{"compound": "tetragonal Al1 Cu2", "space_group": "No. 139", "system": "in the Au2Al lattice", "method": "PBEsol", "density of states within about 0.2 eV of the Fermi level [states/eV per atom]": 0.324, "mean Fermi velocity [10⁵ m/s]": 9.473}